First-principles data

rutile-type WO2
functional: PBEsol
ΔE_f: -2.0 eV/atom
experiment: WO2 (P21/c): formation enthalpy = -134 kcal/mol

trigonal tin nitride Sn3N4 [P31c]
functional: PET-OMat-S (machine-learned potential)
ΔE_f: 0.3 eV/atom